Computed values

According to r2SCAN, the (010) surface of LaCo2Zn5 in Immm (7.2 Å film) (remark: doubtful) has a density of states within about 0.2 eV of the Fermi level of 0.571 states/eV per atom.
At the vdW-DF3-opt1 level, a (11-20)-oriented surface of Ti<sub>4</sub>SiC<sub>2</sub>As in No. 187 (7.7 Å thin film) shows a density of states within about 0.2 eV of the Fermi level of 0.480 states/eV per atom.